Calculated properties

CrSbS₄ (C2/m) was studied in r2SCAN+rVV10, where its S 3p-band center vs. VBM (occupied states) equals -2.56 eV.
NbRh₃Zn₂ (Cmmm) was studied in r²SCAN, where its formation energy from the elements equals -0.58 eV/atom.
CsICl₆ (C2/c) was studied in r2SCAN+rVV10, where its V/N equals 29.6 Å³ per atom.
Ba₂GaSbS₅ (Cmc2₁) was studied in r2SCAN+rVV10, where its electron occupation of the 5p subshell per barium atom equals 6.0, its Ba 5p-band center vs. VBM (occupied states) equals -12.28 eV, its electron occupation of the 4s subshell per gallium atom equals 1.0, its Ga 4s-band center vs. VBM (occupied states) equals -7.61 eV, its electron occupation of the 4p subshell per gallium atom equals 1.7 and its electron occupation of the 5s subshell per antimony atom equals 1.9.